{"formula": "SiO2 layer on the (111) surface of silicon", "case": "Si atom (bonded to 3 Si at 2.36 to 2.37 Å; 0.0 Å from the defect's centre; 0.4 Å into the Si from the interface) at a Si dangling bond (backed by three Si, a centre of the Pb family) (charge -1; 0.4 Å into the Si from the interface) in a stack", "xc": "HSE06 ΔSCF", "remark": "atoms' shifts narrowly missed their lab check; one small model of the interface; the frozen core made Si's shifts 12% too large in test molecules", "Si 2p binding energy minus its mean over interior atoms of the silicon without the defect [eV]": -1.48}